Computed values

r²SCAN+rVV10 gives a freestanding Hf0.5Zr0.5O2 membrane with (101) faces and 5 cation layers, derived from the tetragonal P42/nmc polymorph (orientation given in the axes of a 3.6 × 3.6 × 5.2 Å cell, Hf planes alternating with Zr planes, 5 H2O per surface, in-plane cell area 45 Å²) (remark: not checked against measurements; the bare film is only metastable; it may have no barrier to the lower form; some molecules are loosely bound and turn easily; sensitive to the arrangement of H; only metastable) an ionization energy shift with respect to the bare film (referenced to the bulk band edge, average of both faces) of -1.82 eV.
HSE06 on r²SCAN+rVV10 geometries predicts that a freestanding (100)-oriented antipolar Pbca ZrO2 thin film with a thickness of 6 cation layers (indexed in a 10.1 × 5.3 × 5.1 Å basis, double-sided H2O adsorption, 1 per side per 27 Å² cell) (remark: not checked against measurements; the bare film is only metastable; sensitive to the arrangement of H) has an ionization energy shift with respect to the bare film (referenced to the bulk band edge, average of both faces) of -0.71 eV.